With r²SCAN, we obtain for an In atom (neighbours O at 2.02, 2.07, 2.09, 2.25, 2.31 and 2.52 Å; nearest metal Ga at 3.00 Å; 4.8 Å from the defect) at an O vacancy holding one H (charge 0; as H on metal; the missing O was bonded to 1 In, 1 Ga and 2 Zn; nearest metals Ga at 1.9 Å, Zn at 2.4 Å, Zn at 2.5 Å, In at 2.9 Å and Ga at 3.4 Å) in non-crystalline InGaZnO₄ formed by cooling at 270 kelvin per picosecond (remark: a learned potential made the glass; this form is never the stable one in HSE06) a net s spin on the atom (in its PAW sphere) of -0.001 electrons, a net p spin on the atom (in its PAW sphere) of -0.002 electrons and a net d spin on the atom (in its PAW sphere) of 0.000 electrons.